* AlN (No. 186), ordered alloy with Y on 1 of 2 Al sites, wurtzite structure, neutral AlYN2 cell of symmetry P3m1, Y fills whole (0001) planes, in tension along [0001], other stresses relaxed: DFT (r2SCAN) strain energy at 15% tensile strain 165.2 meV atom⁻¹, strain energy at 17.5% tensile strain 218.3 meV atom⁻¹, strain energy at 20% tensile strain 272.2 meV atom⁻¹, strain energy at 22.5% tensile strain 323.6 meV atom⁻¹
* gas-phase abstraction CuI + H → Cu + HI: ωB97M-V//ωB97X-D3(BJ) Eckart tunneling correction factor for the highest transition state at 100 °C 1, Eckart tunneling correction factor for the highest transition state at 200 °C 1, Eckart tunneling correction factor for the highest transition state at 300 °C 1, Eckart tunneling correction factor for the highest transition state at 400 °C 1
* Al₂Cu (No. 140), antisite disorder, long-range order parameter 0.89, where 1 is ordered and 0 random: DFT (PBEsol) closest Cu···Cu contact 2.37 angstrom, smallest separation between any copper atom and its nearest aluminum neighbour 2.36 angstrom, closest Al···Al contact 2.63 angstrom
* the gas-phase dissociative ionization e⁻ + MoCpMe(CO)3 → MoMe(CO)3 + Cp⁺ + 2 e⁻: r2SCAN-D4//ωB97X-D3(BJ) (remark: not checked against measurements) reaction threshold energy from thermochemistry at 0 K 11.99 eV
* gas-phase reaction SiF3(NHiPr) → SiHF3 + HN=CMe2: r2SCAN-D4//PBE0-D3(BJ) (remark: not checked against measurements) ΔH‡ (298 K), one step 268.3 kJ mol⁻¹
* W (No. 229), point defect Cu_W: RPBE on r2SCAN geometries (remark: not checked against measurements) impurity formation energy of Cu with μ_Cu = E_bulk(Cu) 1.40 eV
* [Sb(NH₃)(OH)₃] in aqueous solution, seesaw, singlet: ωB97M-V/SMD//B3LYP-D4 with no outer waters q_IAO(Sb) 1.56 e, intrinsic atomic orbital charge on the ammonia ligand 0.19 e, average net charge per OH⁻ ligand from IAO population analysis -0.58 e, most positive IAO partial charge among the hydrogen atoms 0.386 e
* F atom loss from gas-phase SnF₂I⁻ to give SnFI⁻: ωB97M-V//ωB97X-D3(BJ) (remark: not checked against measurements) 0 K dissociation energy 5.43 eV
* cleavage of one Al–Br bond in adsorbed Al(N(CH₃)₂)Br₂ to give adsorbed Al(N(CH₃)₂)Br and Br on Al-terminated Al₃Ti(110): optB88-vdW//rev-vdW-DF2 (remark: this method puts whole depositions too far uphill) reaction energy relative to isolated adsorbed species, without coadsorbate interactions 0.15 eV
* bare GaAs(110), C atom (bonded to 3 H and Si; one of 3 alike) of intact adsorbed SiMe3(NMe2), coverage 0.74 per nm²: HSE06 ΔSCF on r2SCAN+rVV10 geometries (remark: not checked against measurements) C 1s core-level shift relative to C bonded to 3 H and one Si in gas-phase SiMe3(NMe2) -0.14 eV
* GaInZnO₄ (No. 160), point defect Cr_Ga, with the pure elements as reservoirs: hybrid DFT (HSE06) (remark: a hybrid suits this metal reservoir poorly; not checked against measurements) defect formation energy with EF halfway between the VBM and CBM -0.12 eV, equilibrium charge state for a mid-gap Fermi level 1 e, ΔEf(q = +2) with the Fermi energy at the VBM -1.81 eV, ΔEf(q = +1) with the Fermi energy at the VBM -1.64 eV, ΔEf(q = 0) with the Fermi energy at the VBM -0.04 eV
* layered hexagonal (held flat) Al0.67Sc0.33N with Ga on 8.33% of the cation sites, clamped to the wurtzite phase's (0001) plane at -1% biaxial strain, one quasi-random Al28Sc16Ga4N48 cell: DFT (r2SCAN) (remark: not checked against measurements) a 3.236 angstrom, c-axis lattice constant 4.602 angstrom
* monoclinic HfO2 (P21/c), Os on Hf's site, net spin 1 μB at charge -1 and 0 μB at charge -2: DFT (r2SCAN) (remark: the carrier changes its orbital on the way; the host also self-traps holes; such barriers missed their lab check, and real ones can be far lower) Marcus barrier for hole capture in charge state -2 1.95 eV
* Si dangling bond (backed by two Si and one Ge) with added H near the interface of SiO2 on Si0.75Ge0.25(110) strained to Si, 0.9 Å into the Si0.75Ge0.25 from interface 2: HISS (remark: one site in one model; a lower structure may be missing; the same calculation in HSE06 missed its lab check) passivation reaction energy relative to H₂ molecules, with the Fermi level at Si₀.₇₅Ge₀.₂₅ midgap (negative if exothermic) -1.12 eV
* zincblende AlN with 58.3% Sc cation substitution, stress-free, one quasi-random Sc28Al20N48 cell: DFT-LDA (remark: the same calculation in HSE06 missed its lab check) calculated energy band gap (counting any defect levels) 2.52 eV
* the gas-phase reaction NbCl4 → NbCl3 + Cl: a collision-limit estimate on ωB97M-V//PBE0-D3(BJ) (remark: not checked against measurements) log₁₀ of the upper-bound high-pressure-limit rate coefficient in s⁻¹ at 200 °C -26.4, log₁₀ of the upper-bound high-pressure-limit rate coefficient in s⁻¹ at 300 °C -18.8, log₁₀ of the upper-bound high-pressure-limit rate coefficient in s⁻¹ at 400 °C -13.5